* W substituting for Ni at the Σ3 (112)[1-10] symmetric tilt grain boundary in CsCl-type NiAl, solute coverage of 1.24 nm⁻²: PBEsol (remark: not checked against measurements) ΔE_seg, most stable site, referenced to the like site in bulk NiAl (negative for binding) -0.47 eV